Formula  Case  Method  Remark  E_rel of the parent crystal (reference: bulk monoclinic P21/c) [meV per cation]  E_vac(P+ face) − E_vac(P− face) [eV]
freestanding (111)-oriented HfO₂ thin film 10 cation layers thick, cut from the ferroelectric orthorhombic Pca2_1 phase  polar axis c, bare  r2SCAN on r2SCAN+rVV10 geometries  not checked against measurements  61.7  -4.67